DFT results

ScCd3AlO6 in R3m | MACE-MPA-0 (machine-learned potential) | modulus of rigidity (Hill average): 29.92 GPa | Young's modulus (Voigt–Reuss–Hill average): 83.12 GPa | stiffness matrix element C11: 163.8 GPa | stiffness matrix element C12: 92.91 GPa | stiffness matrix element C13: 96.02 GPa | stiffness matrix element C33: 248.7 GPa
SnZnSe2 in P63mc | rVV10 | modulus of rigidity (Hill average): 13.46 GPa | Young's modulus (Voigt–Reuss–Hill average): 35.85 GPa | stiffness matrix element C11: 63.07 GPa | stiffness matrix element C12: 31.45 GPa | stiffness matrix element C13: 19.18 GPa
MgAl2TiO6 in R-3 | PBEsol | modulus of rigidity (Hill average): 83.39 GPa | Young's modulus (Voigt–Reuss–Hill average): 208.9 GPa | stiffness matrix element C11: 383.1 GPa | stiffness matrix element C12: 113.4 GPa | stiffness matrix element C13: 48.75 GPa
CaSi2Al2 in P4/nmm | PET-OMat-S (machine-learned potential) | modulus of rigidity (Hill average): 9.59 GPa | Young's modulus (Voigt–Reuss–Hill average): 27.46 GPa | stiffness matrix element C11: 69.63 GPa | stiffness matrix element C12: 65.38 GPa | stiffness matrix element C13: 56.48 GPa | stiffness matrix element C33: 107.7 GPa
Zr2TiHfN4 in P3m1 | PET-OMat-S (machine-learned potential) | modulus of rigidity (Hill average): 130.9 GPa | Young's modulus (Voigt–Reuss–Hill average): 331.0 GPa | stiffness matrix element C11: 442.9 GPa | stiffness matrix element C12: 143.1 GPa | stiffness matrix element C13: 111.9 GPa | stiffness matrix element C33: 487.2 GPa
Ba10CaLa in I4/mmm | PET-MAD-S 1.6 (machine-learned potential) | modulus of rigidity (Hill average): 5.10 GPa | Young's modulus (Voigt–Reuss–Hill average): 13.05 GPa | highest zone-center phonon frequency of the computed cell: 110.2 1/cm | polycrystalline Poisson's ratio ν (Hill average): 0.278 | longitudinal acoustic velocity (polycrystalline average): 2.115 km/s | v_t (polycrystal): 1.172 km/s
W3Ge4 in I4/mmm | r2SCAN | modulus of rigidity (Hill average): 153.2 GPa | Young's modulus (Voigt–Reuss–Hill average): 368.6 GPa | stiffness matrix element C11: 341.7 GPa | stiffness matrix element C12: 151.9 GPa | stiffness matrix element C13: 125.0 GPa | stiffness matrix element C33: 374.1 GPa
TaNb2Mo3 in Cmmm | MACE-MPA-0 (machine-learned potential) | modulus of rigidity (Hill average): 74.14 GPa | Young's modulus (Voigt–Reuss–Hill average): 203.2 GPa | polycrystalline Poisson's ratio ν (Hill average): 0.370 | longitudinal acoustic velocity (polycrystalline average): 5.797 km/s | v_t (polycrystal): 2.633 km/s | elastic Debye temperature θ_D: 344.1 K
BaPdSiGe2 in I4mm | PET-OMat-S (machine-learned potential) | modulus of rigidity (Hill average): 34.08 GPa | Young's modulus (Voigt–Reuss–Hill average): 87.48 GPa | stiffness matrix element C11: 102.5 GPa | stiffness matrix element C12: 53.80 GPa | stiffness matrix element C13: 48.72 GPa | stiffness matrix element C33: 98.53 GPa
TaPt2Ag in I4/mmm | PET-OMat-S (machine-learned potential) | modulus of rigidity (Hill average): 76.79 GPa | Young's modulus (Voigt–Reuss–Hill average): 205.9 GPa | stiffness matrix element C11: 271.8 GPa | stiffness matrix element C12: 183.2 GPa | stiffness matrix element C13: 177.1 GPa | stiffness matrix element C33: 330.2 GPa
SrCaF2 in R-3m | PET-MAD-S 1.6 (machine-learned potential) | modulus of rigidity (Hill average): 28.16 GPa | Young's modulus (Voigt–Reuss–Hill average): 70.33 GPa | stiffness matrix element C11: 81.21 GPa | stiffness matrix element C12: 26.79 GPa | stiffness matrix element C13: 27.25 GPa | stiffness matrix element C33: 96.02 GPa
In2Al3P5 in Imm2 | PET-MAD-S 1.6 (machine-learned potential) | modulus of rigidity (Hill average): 39.08 GPa | Young's modulus (Voigt–Reuss–Hill average): 99.49 GPa | polycrystalline Poisson's ratio ν (Hill average): 0.273 | empirical Vickers hardness estimate: 5.901 GPa | longitudinal acoustic velocity (polycrystalline average): 6.026 km/s | v_t (polycrystal): 3.368 km/s
Y4S5Te in C2/m | PBEsol | modulus of rigidity (Hill average): 23.17 GPa | Young's modulus (Voigt–Reuss–Hill average): 57.65 GPa | polycrystalline Poisson's ratio ν (Hill average): 0.244 | longitudinal acoustic velocity (polycrystalline average): 4.126 km/s | v_t (polycrystal): 2.400 km/s
TaMo8 in I4/mmm | EAM (force field) | modulus of rigidity (Hill average): 116.2 GPa | Young's modulus (Voigt–Reuss–Hill average): 302.8 GPa | stiffness matrix element C11: 423.3 GPa | stiffness matrix element C12: 172.0 GPa | stiffness matrix element C13: 171.3 GPa | stiffness matrix element C33: 420.4 GPa
Na2PbSnCl6 in R3 | PET-MAD-S 1.6 (machine-learned potential) | modulus of rigidity (Hill average): 5.06 GPa | Young's modulus (Voigt–Reuss–Hill average): 13.77 GPa | stiffness matrix element C11: 23.56 GPa | stiffness matrix element C12: 15.62 GPa | stiffness matrix element C13: 12.50 GPa | stiffness matrix element C33: 20.78 GPa
InAl3AsBi3 in Amm2 | rev-vdW-DF2 | modulus of rigidity (Hill average): 21.83 GPa | Young's modulus (Voigt–Reuss–Hill average): 55.67 GPa | polycrystalline Poisson's ratio ν (Hill average): 0.275 | longitudinal acoustic velocity (polycrystalline average): 3.487 km/s | v_t (polycrystal): 1.943 km/s | elastic Debye temperature θ_D: 202.4 K